Formula & Space group & Theory & Mass density [g cm⁻³] & Average distance from each atom to its closest neighbor [angstrom] & a-axis lattice constant [angstrom] & Lattice parameter c [angstrom] & Average of the 11 shortest interatomic distances from the Ni site [angstrom] \\
\hline
hexagonal Ti3Ni2Ga3 & P-62m & r²SCAN & 6.761 & 2.536 & 6.602 & 3.059 & 2.629 \\